First-principles data

We ran HSE06 on PbSn2HgTe4 (lead tin mercury telluride) [Pmmm, orthorhombic] (remark: doubtful) and found that its average DOS within approximately ±0.4 eV of the Fermi level is 0.151 states/eV per atom.
When an atomically thin sheet of HfZrSe3Te [C2/m, monoclinic] (3-layer) is calculated with r²SCAN+D3(BJ) (remark: doubtful: differences from other cells or methods may come from unequal k-meshes, smearings or other settings), the cleavage energy Ecl is 0.40 J/m2.
We ran PBEsol on Ba2SmCu3O6 (barium samarium copper oxide) [P4/mmm, tetragonal] and found that its volume per atom is 14.6 Å^3/atom.
We ran r²SCAN+rVV10 on a B_S center in Bi3Te2S [P-3m1, trigonal] (on 1 of 6 sublattice sites) (remark: doubtful) and found that its ΔE_sub is 4.46 eV.
When a (11-20)-oriented surface of K2SiH6 [P-3m1, trigonal] (5.3 Å thick film) is calculated with HISS, the ionization potential (IP) is 4.40 eV.
We ran LDA on a neutral V_P center (site 1 of 3) in Al7P3As4 [R3m, rhombohedral] (56-atom cell, chemical potentials of the pure elements) (remark: doubtful: it includes the strain energy of another functional's geometry) and found that its formation energy is 4.15 eV.
We ran PBEsol on a slab cut parallel to the (101) plane of V-Fe-Al compound V2Fe3Al (≈11-Å-thick layer, film plane {310} in the underlying cubic frame, outermost Fe exchanged for Ni) (remark: doubtful) and found that its total magnetic moment per atom is 0.04 μ_B/atom.
We ran HSE06 on La2FeGaC [P4/mmm] and found that its average DOS within approximately ±0.4 eV of the Fermi level is 0.555 states/eV per atom, its spin polarization near the Fermi level is 12.41 % and its highest spin magnetic moment among all atomic sites is 2.846 μ_B.
We ran r2SCAN on a slab cut parallel to the (010) plane of Ni-Cu-Al compound NiCu2Al2 (~7 Å thick ({001} of the parent tetragonal lattice), outermost Al replaced by In) (remark: doubtful) and found that its average DOS within approximately ±0.2 eV of the Fermi level is 0.406 states/eV per atom.
When HfSnGe2O8 [Cmmm, orthorhombic] is calculated with HISS+SOC, the calculated band-gap energy is 4.84 eV.
We ran PBEsol on a Ni_Pt center (12-fold site) in Pt-Sn compound Pt5Sn2 [P4/mmm, tetragonal] (on 1 of 20 sublattice sites) and found that its ΔE_sub is 0.06 eV.
When a Bi_Ge center in chalcopyrite ZnGeAs2 (on 1 of 8 sublattice sites) is calculated with r2SCAN, the ΔE_sub is 1.37 eV.
When a neutral Al_Y center in Y-Au-Al-Sn compound Y2Au3Al4Sn [P-4m2, tetragonal] (supercell of 40 atoms) is calculated with PBEsol, the average DOS within approximately ±0.4 eV of the Fermi level is 0.334 states/eV per atom.
We ran r2SCAN on a neutral V_Pd center in Pd-Ag-Al compound Pd2Ag2Al [I4/mmm, tetragonal] (supercell of 25 atoms) and found that its average DOS within approximately ±0.4 eV of the Fermi level is 0.269 states/eV per atom.
We ran LDA on W4Te3S5 [Pm] (remark: doubtful: it includes the strain energy of another functional's geometry) and found that its E_mix (ref. WTe2 and WS2, both Pmn21) is -17.05 meV per atom.
When Al substituting for Zn in B2 YZn [Pm-3m] (1 in 16) is calculated with SevenNet-l3i5 (machine-learned potential), the ΔE_sub is -0.13 eV.
When a C_N center (site 1 of 2) in Sc2Hf3NbN6 (scandium hafnium niobium nitride) [C2/m, monoclinic] (on 1 of 18 sublattice sites) is calculated with r2SCAN, the ΔE_sub is 1.54 eV.
When a Ge_In center in Pt-In compound Pt7In [Fm-3m, cubic] (on 1 of 4 sublattice sites) is calculated with r2SCAN, the average DOS within approximately ±0.4 eV of the Fermi level is 0.976 states/eV per atom.
We ran LDA on a neutral Se_Te center (site 2 of 2) in Sn4SeTe3 [Cmmm, orthorhombic] (32-atom cell, chemical potentials of the pure elements) and found that its formation energy is -0.32 eV.
When In substituting for Pd in SrPdZnGe2 [I-4m2] (1 in 5) is calculated with WC, the average DOS within approximately ±0.4 eV of the Fermi level is 0.292 states/eV per atom.
When HfPdAs (hafnium palladium arsenide) [P-62m, hexagonal] is calculated with r2SCAN, the average DOS within approximately ±0.2 eV of the Fermi level is 0.592 states/eV per atom.
When a Sb_Ti center in Ba2ZrTiO6 (barium zirconium titanium oxide) [Fm-3m, cubic] (on 1 of 4 sublattice sites) is calculated with LDA (remark: doubtful), the M_tot per cell is 0.119 μ_B and the highest spin magnetic moment among all atomic sites is 0.024 μ_B.
When Tl substituting for Al (next to 2 Al and 10 Pt) in Pt5Al3 [Pbam] (1 in 12) is calculated with AM05, the average DOS within approximately ±0.4 eV of the Fermi level is 0.292 states/eV per atom.
We ran HSE06 on Ba2ZnAsSb [P21/m] and found that its length of lattice vector a is 7.939 Å, its b-axis length is 4.632 Å, its cell length c is 10.06 Å, its calculated density is 5.031 g/cm³, its ⟨dNN⟩ is 2.763 Å and its cell angle beta (conventional cell) is 106.7 °.